Simulation summary

Calculations on the etch step (*O)2TiF2 + HF(g) → (*O)TiF3 + *OH (HF breaking the Ti-O back bond; once the site has reacted with 1 HF; Ti in place of the reacting Si atom; the site also has a dative bond to *OH) on OH-terminated SiO2(101) (α-cristobalite, single silanols, 4.9 OH nm⁻²) (periodic slab with a lateral area of 1.63 nm²) with transition-state theory on HSE06-D3(BJ)//r2SCAN+rVV10 with a ωB97M-V cluster correction (remark: r2SCAN+rVV10 missed its lab check on barriers) yield a log10 of the forward rate per vacant site (s⁻¹) from the gas at a reactant partial pressure of 1 Torr and 250 °C of 2.8, a log10 of the forward rate per vacant site (s⁻¹) from the gas at a reactant partial pressure of 1 Torr and 600 °C of 2.7, a log base 10 of the per-second reaction rate constant of the adsorbed species at 25 °C of 3.0, a log base 10 of the per-second reaction rate constant of the adsorbed species at 250 °C of 7.1 and a log base 10 of the per-second reaction rate constant of the adsorbed species at 600 °C of 9.3.
Calculations on the etch step (*Si)GeCl3 + HF(g) → *SiH + GeCl3F(g) (HF breaking the last Ge-Si back bond) on Si(111) with a full layer of H, one on each top Si atom (lateral cell area of 1.15 nm²) with transition-state theory on RPBE//r2SCAN+rVV10 (remark: r2SCAN+rVV10 missed its lab check on barriers) yield a base-10 logarithm of the forward rate per unoccupied site in s⁻¹, from the gas at 1 Torr, 25 °C of -33.9, a base-10 logarithm of the forward rate per unoccupied site in s⁻¹, from the gas at 1 Torr, 250 °C of -18.1 and a base-10 logarithm of the forward rate per unoccupied site in s⁻¹, from the gas at 1 Torr, 600 °C of -9.6.
With transition-state theory on RPBE//r2SCAN+rVV10, we obtain for the reaction SiH4(g) → SiH3* + H* (dissociative adsorption) at the two atoms of one dimer (bare Ge and bare Ge) on clean Si(001) 2×1 (2.36 nm² slab cell) (remark: r2SCAN+rVV10 missed its lab check on barriers) a log10 of the rate in s⁻¹ per unoccupied site for gas-phase reactant at 1 Torr crossing the barrier at 400 °C of -2.2, a log10 of the rate in s⁻¹ per unoccupied site for gas-phase reactant at 1 Torr crossing the barrier at 600 °C of -0.9, a log10 of the rate in s⁻¹ per unoccupied site for gas-phase reactant at 1 Torr crossing the barrier at 800 °C of 0.0 and a log10 of the rate in s⁻¹ per unoccupied site for gas-phase reactant at 1 Torr crossing the barrier at 1000 °C of 0.6.